DFT results

According to r2SCAN, Zn₆S₃Se₂Te in R3m, no. 160 (shear strain of +4.5% between the [0001] and [1-100] directions) has a theoretical electronic band gap of 0.8 eV.
At the GW (G₀W₀@HSE06) level, NaP3O8 in C2/m (-2% uniaxial strain along [001]) shows a theoretical electronic band gap of 8.7 eV.
According to HSE06, Ba2GeSe4 in P21/m (+3% biaxial strain in the (100) plane) has a theoretical electronic band gap of 2.5 eV.
At the evGW0@r²SCAN level, Zr₃S₅Se in R3, no. 146 shows a theoretical electronic band gap of 1.8 eV.
At the MS-PBEl level, ordered Nb₀.₇₅Ta₀.₂₅Ru in P4/mmm, no. 123 shows a theoretical electronic band gap of 0.0 eV.
At the HSE06@PBE level, the calcium zinc oxide CaZnO₂ in Pmmn, no. 59 (under biaxial strain of -2.4% in the (001) plane) shows a theoretical electronic band gap of 4.4 eV.
According to PBEsol, In₃Al₃Sb₄As₂ in P3m1, no. 156 has a theoretical electronic band gap of 0.0 eV.
At the HSE06 level, the manganese cobalt telluride MnCo₄Te₆ in R-3, no. 148 (remark: not the ground state) shows a theoretical electronic band gap of 0.0 eV.